Computed values

formula & system & method & remark & result \\
\hline
amorphous In-Zn mixed oxide with a molar In-to-Zn ratio of 5:1 & O atom (bonded to 2 In and 1 Zn; to 3 In and 1 Zn without the defect; 2.44 Å from the defect) at interstitial H (charge -1; as H on metal; nearest metals In at 1.9 Å, In at 2.0 Å, Zn at 2.7 Å, In at 2.9 Å and In at 3.5 Å) & LAK on r2SCAN geometries & such values missed their lab check; a learned potential made the glass; usually not the lowest form at this charge; includes a lasting rearrangement of the glass; the sign means little, as η is near 1 & quadrupole coupling C_Q of ¹⁷O 2.81 MHz \\
amorphous In-Zn mixed oxide with a molar In-to-Zn ratio of 1:2 & O atom (bonded to 2 In and 2 Zn at 1.92 to 2.24 Å), quenched, defect-free, sample ID 4 & HSE06 on r2SCAN geometries & such values missed their lab check; a learned potential made the glass & quadrupole coupling C_Q of ¹⁷O -2.01 MHz \\
amorphous phase of In-Ga-Zn-O with 2:3:1 cation stoichiometry & O atom (bonded to 1 In, 1 Ga and 1 Zn; 2.54 Å from the defect) at an O vacancy holding one H (charge +1; as H on metal; the missing O was bonded to 2 In and 2 Ga; nearest metals Ga at 1.9 Å, Ga at 2.2 Å, In at 2.4 Å, In at 2.4 Å and Zn at 3.5 Å) & LAK on r2SCAN geometries & such values missed their lab check; a learned potential made the glass & quadrupole coupling C_Q of ¹⁷O 2.56 MHz \\
amorphous Ga-Zn mixed oxide with a molar Ga-to-Zn ratio of 1:1 & O atom (bonded to 2 Ga and 1 Zn at 1.84 to 1.96 Å), quenched, defect-free, sample ID 6 & HSE06 on r2SCAN geometries & such values missed their lab check; a learned potential made the glass & quadrupole coupling C_Q of ¹⁷O 4.81 MHz \\
amorphous Ga-Zn oxide (Ga:Zn = 2:1) & O atom (bonded to 3 Ga at 1.81 to 1.95 Å), defect-free, quenched sample 3 & DFT (r2SCAN) & such values missed their lab check; a learned potential made the glass & quadrupole coupling C_Q of ¹⁷O 3.97 MHz; field-gradient asymmetry η 0.23 \\
amorphous In-Ga mixed oxide with a molar In-to-Ga ratio of 1:2 & O atom (bonded to 1 In and 2 Ga at 1.85 to 2.21 Å), quenched, defect-free, sample ID 6 & DFT (r2SCAN) & such values missed their lab check; a learned potential made the glass & quadrupole coupling C_Q of ¹⁷O 5.15 MHz; field-gradient asymmetry η 0.46 \\
amorphous In-Ga mixed oxide with a molar In-to-Ga ratio of 1:5 & O atom (bonded to 1 In and 3 Ga at 1.86 to 2.60 Å), quenched, defect-free, sample ID 3 & DFT (r2SCAN) & such values missed their lab check; a learned potential made the glass; the sign means little, as η is near 1 & quadrupole coupling C_Q of ¹⁷O 3.42 MHz; field-gradient asymmetry η 0.91 \\
amorphous In-Ga oxide (In:Ga = 3:1) & O atom (bonded to 2 In and 2 Ga at 1.85 to 2.44 Å), defect-free, quenched sample 8 & HSE06 on r2SCAN geometries & such values missed their lab check; a learned potential made the glass & quadrupole coupling C_Q of ¹⁷O 2.89 MHz \\
amorphous In-Ga-Zn oxide (In:Ga:Zn = 3:1:1) & O atom (bonded to 2 In and 1 Zn; 3.23 Å from the defect) at an O vacancy holding one H (charge +1; as H on metal; the missing O was bonded to 2 In and 1 Ga; nearest metals Ga at 1.8 Å, In at 2.1 Å, In at 2.6 Å, In at 3.2 Å and In at 3.7 Å) & LAK on r2SCAN geometries & such values missed their lab check; a learned potential made the glass; the sign means little, as η is near 1 & quadrupole coupling C_Q of ¹⁷O -4.68 MHz \\
amorphous In-Ga oxide (In:Ga = 2:1) & O atom (bonded to 3 In at 2.02 to 2.15 Å), defect-free, quenched sample 5 & HSE06 on r2SCAN geometries & such values missed their lab check; a learned potential made the glass & quadrupole coupling C_Q of ¹⁷O 5.39 MHz \\
glassy Ga$_{2}$O$_{3}$ & O atom (bonded to 3 Ga at 1.85 to 1.95 Å) (the 3rd highest in coupling of 4 such), quenched, defect-free, sample ID 7 & DFT (r2SCAN) & such values missed their lab check; a learned potential made the glass & quadrupole coupling C_Q of ¹⁷O 5.45 MHz; field-gradient asymmetry η 0.41 \\
amorphous phase of In-Ga-Zn-O with 3:2:1 cation stoichiometry & O atom (bonded to 2 In and 1 Ga; 2.68 Å from the defect) at interstitial H (charge -1; as H on metal; nearest metals Zn at 1.8 Å, In at 1.9 Å, Ga at 2.6 Å, Ga at 3.0 Å and In at 3.0 Å) & DFT (r2SCAN) & such values missed their lab check; a learned potential made the glass; usually not the lowest form at this charge & quadrupole coupling C_Q of ¹⁷O 4.77 MHz; field-gradient asymmetry η 0.35 \\
amorphous phase of In-Ga-Zn-O with 1:3:6 cation stoichiometry & O atom (bonded to 1 In and 3 Zn at 1.93 to 2.12 Å), quenched, defect-free, sample ID 7 & DFT (r2SCAN) & such values missed their lab check; a learned potential made the glass & quadrupole coupling C_Q of ¹⁷O 0.88 MHz; field-gradient asymmetry η 0.88 \\
amorphous In2O3 & O atom (bonded to 3 In; 2.52 Å from the defect) at an O vacancy with one H 2.1 Å away (charge -1; as H on metal; the missing O was bonded to 3 In; the metals nearest to the vacant site are In at 1.6 Å, In at 1.8 Å, In at 2.1 Å, In at 3.6 Å and In at 3.8 Å) & HSE06 on r2SCAN geometries & such values missed their lab check; a learned potential made the glass; it may ionize in a larger cell; metals trap two of the electrons, and in HSE06 such forms are almost never as stable as charge +1 & quadrupole coupling C_Q of ¹⁷O 5.46 MHz \\
amorphous Ga-Zn mixed oxide with a molar Ga-to-Zn ratio of 1:5 & O atom (bonded to 4 Zn; 3.19 Å from the defect) at interstitial H (charge +1; as a hydroxyl; nearest metals Zn at 2.3 Å, Zn at 2.3 Å, Zn at 2.5 Å, Zn at 2.6 Å and Zn at 2.6 Å) & LAK on r2SCAN geometries & such values missed their lab check; a learned potential made the glass & quadrupole coupling C_Q of ¹⁷O 2.76 MHz \\
amorphous phase of In-Ga-Zn-O with 1:4:1 cation stoichiometry & O atom (bonded to 2 Ga and 1 Zn at 1.84 to 2.08 Å), quenched, defect-free, sample ID 4 & HSE06 on r2SCAN geometries & such values missed their lab check; a learned potential made the glass & quadrupole coupling C_Q of ¹⁷O 5.25 MHz \\
amorphous phase of In-Ga-Zn-O with 4:1:1 cation stoichiometry & O atom (bonded to 1 In and 2 Ga; 2.47 Å from the defect) at an O vacancy with one H 4.2 Å away (charge -1; as H on metal; the missing O was bonded to 1 In and 2 Ga; the metals nearest to the vacant site are Zn at 1.7 Å, In at 1.8 Å, In at 2.3 Å, In at 2.4 Å and Ga at 3.5 Å) & DFT (r2SCAN) & such values missed their lab check; a learned potential made the glass; metals trap two of the electrons, and in HSE06 such forms are almost never as stable as charge +1 & quadrupole coupling C_Q of ¹⁷O 4.50 MHz; field-gradient asymmetry η 0.81 \\
amorphous In-Zn oxide (In:Zn = 1:3) & O atom (bonded to 4 Zn; 2.91 Å from the defect) at an O vacancy holding one H (charge -1; as H on metal; the missing O was bonded to 2 In and 1 Zn; nearest metals Zn at 1.9 Å, In at 2.1 Å, In at 2.2 Å, Zn at 2.6 Å and Zn at 2.9 Å) & HSE06 on r2SCAN geometries & such values missed their lab check; a learned potential made the glass; it may ionize in a larger cell; metals trap two of the electrons, and in HSE06 such forms are almost never as stable as charge +1 & quadrupole coupling C_Q of ¹⁷O -2.79 MHz \\
amorphous Ga-Zn oxide (Ga:Zn = 1:2) & O atom (bonded to 1 Ga and 2 Zn; 3.10 Å from the defect) at interstitial H (charge -1; as H on metal; nearest metals Zn at 1.6 Å, Zn at 1.7 Å, Ga at 2.5 Å, Zn at 2.9 Å and Zn at 2.9 Å) & LAK on r2SCAN geometries & such values missed their lab check; a learned potential made the glass; usually not the lowest form at this charge; includes a lasting rearrangement of the glass & quadrupole coupling C_Q of ¹⁷O 5.08 MHz \\
amorphous In-Ga mixed oxide with a molar In-to-Ga ratio of 1:1 & O atom (bonded to 1 In and 2 Ga; 2.65 Å from the defect) at interstitial H (charge +1; as a hydroxyl; nearest metals In at 2.5 Å, Ga at 2.5 Å, Ga at 2.7 Å, Ga at 3.1 Å and Ga at 3.1 Å) & DFT (r2SCAN) & such values missed their lab check; a learned potential made the glass; includes a lasting rearrangement of the glass & quadrupole coupling C_Q of ¹⁷O 4.87 MHz; field-gradient asymmetry η 0.33 \\
amorphous In-Ga-Zn oxide (In:Ga:Zn = 5:1:6) & O atom (bonded to 2 In and 1 Zn; 2.61 Å from the defect) at an O vacancy with one H 2.7 Å away (charge -1; as H on metal; the missing O was bonded to 1 In, 1 Ga and 1 Zn; the metals nearest to the vacant site are Ga at 1.6 Å, Zn at 1.7 Å, In at 2.3 Å, Zn at 3.2 Å and Zn at 3.7 Å) & LAK on r2SCAN geometries & such values missed their lab check; a learned potential made the glass; it may ionize in a larger cell; metals trap two of the electrons, and in HSE06 such forms are almost never as stable as charge +1 & quadrupole coupling C_Q of ¹⁷O 1.76 MHz \\
amorphous phase of In-Ga-Zn-O with 5:1:3 cation stoichiometry & O atom (bonded to 1 In, 1 Ga and 2 Zn; 2.59 Å from the defect) at an O vacancy with one H 3.8 Å away (charge -1; as H on metal; the missing O was bonded to 1 Ga and 2 Zn; the metals nearest to the vacant site are In at 1.6 Å, In at 1.8 Å, Zn at 1.9 Å, Zn at 3.5 Å and In at 3.6 Å) & HSE06 on r2SCAN geometries & such values missed their lab check; a learned potential made the glass; it may ionize in a larger cell; metals trap two of the electrons, and in HSE06 such forms are almost never as stable as charge +1 & quadrupole coupling C_Q of ¹⁷O -2.00 MHz \\
amorphous phase of In-Ga-Zn-O with 10:1:1 cation stoichiometry & O atom (bonded to 4 In; 2.72 Å from the defect) at interstitial H (charge -1; as a hydroxyl; nearest metals Zn at 2.5 Å, In at 2.6 Å, In at 2.8 Å, In at 2.9 Å and In at 3.3 Å) & LAK on r2SCAN geometries & such values missed their lab check; a learned potential made the glass; it may ionize in a larger cell; metals trap two of the electrons, and in HSE06 such forms are almost never as stable as charge +1; the sign means little, as η is near 1 & quadrupole coupling C_Q of ¹⁷O -3.10 MHz \\
amorphous phase of In-Ga-Zn-O with 2:1:2 cation stoichiometry & O atom (bonded to 3 In and 1 Zn; 2.97 Å from the defect) at interstitial H (charge -1; as a hydroxyl; nearest metals In at 2.7 Å, Zn at 2.7 Å, Zn at 2.7 Å, Ga at 2.9 Å and Zn at 3.0 Å) & DFT (r2SCAN) & such values missed their lab check; a learned potential made the glass; metals trap two of the electrons, and in HSE06 such forms are almost never as stable as charge +1; includes a lasting rearrangement of the glass & quadrupole coupling C_Q of ¹⁷O 4.32 MHz; field-gradient asymmetry η 0.34 \\
amorphous phase of In-Ga-Zn-O with 3:1:2 cation stoichiometry & O atom (bonded to 2 In and 1 Ga; 3.12 Å from the defect) at an O vacancy with one H 4.4 Å away (charge -1; as H on metal; the missing O was bonded to 3 In; the metals nearest to the vacant site are In at 1.5 Å, In at 2.2 Å, Ga at 2.5 Å, In at 2.7 Å and In at 3.5 Å) & HSE06 on r2SCAN geometries & such values missed their lab check; a learned potential made the glass; it may ionize in a larger cell; metals trap two of the electrons, and in HSE06 such forms are almost never as stable as charge +1; includes a lasting rearrangement of the glass & quadrupole coupling C_Q of ¹⁷O 6.20 MHz \\
amorphous Ga-Zn mixed oxide with a molar Ga-to-Zn ratio of 5:1 & O atom (bonded to 3 Ga; 3.61 Å from the defect) at interstitial H (charge -1; as a hydroxyl; nearest metals Ga at 2.4 Å, Ga at 2.5 Å, Ga at 2.8 Å, Ga at 3.0 Å and Ga at 3.2 Å) & LAK on r2SCAN geometries & such values missed their lab check; a learned potential made the glass; metals trap two of the electrons; includes a lasting rearrangement of the glass & quadrupole coupling C_Q of ¹⁷O 4.90 MHz \\
amorphous In-Ga-Zn oxide (In:Ga:Zn = 1:3:2) & O atom (bonded to 2 In, 1 Ga and 1 Zn; to 2 In and 1 Ga without the defect; 3.67 Å from the defect) at an O vacancy (charge 0; the missing O was bonded to 1 In, 1 Ga and 2 Zn; nearest metals In at 1.5 Å, Zn at 1.8 Å, Ga at 2.0 Å, Zn at 2.5 Å and Ga at 3.6 Å) & DFT (r2SCAN) & such values missed their lab check; a learned potential made the glass & quadrupole coupling C_Q of ¹⁷O 3.82 MHz; field-gradient asymmetry η 0.89 \\
amorphous In-Ga-Zn oxide (In:Ga:Zn = 2:1:1) & O atom (bonded to 2 In and 2 Ga; 2.91 Å from the defect) at an O vacancy (charge +2; the missing O was bonded to 2 In and 1 Ga; nearest metals In at 2.0 Å, In at 2.3 Å, Ga at 2.5 Å, In at 3.1 Å and In at 3.4 Å) & LAK on r2SCAN geometries & such values missed their lab check; a learned potential made the glass; includes a lasting rearrangement of the glass & quadrupole coupling C_Q of ¹⁷O 3.22 MHz \\
amorphous phase of In-Ga-Zn-O with 1:2:1 cation stoichiometry & O atom (bonded to 3 Ga; 2.48 Å from the defect) at an O vacancy holding one H (charge +1; as H on metal; the missing O was bonded to 1 In, 1 Ga and 1 Zn; nearest metals Ga at 1.8 Å, Zn at 2.3 Å, In at 2.6 Å, Ga at 3.2 Å and Zn at 3.3 Å) & LAK on r2SCAN geometries & such values missed their lab check; a learned potential made the glass & quadrupole coupling C_Q of ¹⁷O 5.24 MHz \\
amorphous In-Zn mixed oxide with a molar In-to-Zn ratio of 2:1 & O atom (bonded to 2 In and 2 Zn at 1.96 to 2.35 Å), quenched, defect-free, sample ID 5 & HSE06 on r2SCAN geometries & such values missed their lab check; a learned potential made the glass & quadrupole coupling C_Q of ¹⁷O -2.84 MHz \\
amorphous In-Zn mixed oxide with a molar In-to-Zn ratio of 1:1 & O atom (bonded to 4 Zn; 3.52 Å from the defect) at an O vacancy (charge +2; the missing O was bonded to 1 In and 3 Zn; nearest metals In at 1.9 Å, Zn at 2.2 Å, Zn at 2.6 Å, Zn at 3.0 Å and Zn at 3.3 Å) & LAK on r2SCAN geometries & such values missed their lab check; a learned potential made the glass; includes a lasting rearrangement of the glass & quadrupole coupling C_Q of ¹⁷O 2.22 MHz \\